Simulation summary

Formula  Symmetry  lab value  Functional  Result
Cs2TlLuF6  Fm-3m  -  r2SCAN+rVV10  cell volume per atom 21.5 A^3/atom
ReNCl5  P-1  -  r2SCAN+rVV10  heat of formation -0.69 eV/atom
BaHfTe3  P63/mmc  -  HSEsol  density ρ 6.89 g/cm^3; ΔE vs. competing phases 87 meV atom⁻¹
Li2MgAl  F-43m  -  HSE06  calculated E_gap 0.00 eV
MgIrSn4  I4/mcm  -  r²SCAN  heat of formation -0.14 eV/atom
BaP2N4  P6322  -  PBE  G 84.6 GPa; Young's modulus 212 GPa
Co7Ir  Fm-3m  -  PBE  cell volume per atom 11.5 A^3/atom
AcCuSn  P63/mmc  -  r²SCAN  G 34 GPa; Young's modulus 87 GPa
TlCuThSe3  Cmcm  -  r²SCAN  calculated E_gap 2.01 eV
high-temperature V3O5  C2/c  V3O5 (Magnéli phase, P2/c): density = 4.76 g/cm³  r²SCAN  density ρ 4.78 g/cm^3; ΔE vs. competing phases -4 meV atom⁻¹; cohesive energy Ec 6.19 eV/atom; N(EF) 0.44 per eV per atom
Ni2FeAl  Fm-3m  -  r²SCAN  magnetic moment 0.94 μB/atom
Rb2KInH6  Fm-3m  -  r²SCAN  cell volume per atom 18.1 A^3/atom
perovskite KCoF3  Pm-3m  -  r²SCAN  calculated direct band gap 1.83 eV
TlFeBr2F  I4/mmm  -  r²SCAN  largest atom-resolved magnetic moment 3.34 μB; magnetisation μ0M 0.00 T; magnetic energy difference ΔE = E_other − EFM (lowest-energy other order) -4 meV per magnetic atom
Mg4Ni2PtO8  C2/m  -  r2SCAN+U  cell volume per atom 9.9 A^3/atom
FeMoF6  R-3  -  r²SCAN  cell volume per atom 13.3 A^3/atom
BaYb2As2  P-3m1  -  r²SCAN  magnetic moment 0.00 μB/atom
half-Heusler LiCaP  -  -  r2SCAN+rVV10  density ρ 1.91 g/cm^3; ΔE vs. competing phases 104 meV atom⁻¹; cohesive energy Ec 3.56 eV/atom
Ba2CrRuO6  P63mc  -  r²SCAN  largest atom-resolved magnetic moment 1.86 μB; magnetisation μ0M 0.35 T
IrCu3H6  R-3c  -  r²SCAN  heat of formation 0.09 eV/atom
GeAsTe  R-3m  -  r2SCANh  magnetic moment 0.00 μB/atom
TlCu2InSe4  I-4  -  r2SCAN+rVV10  heat of formation -0.41 eV/atom
Sr3CaHfO6  R-3c  -  r²SCAN  cell volume per atom 15.2 A^3/atom
Tl2SnAs2S6  P-3  -  r2SCAN+rVV10  heat of formation -0.40 eV/atom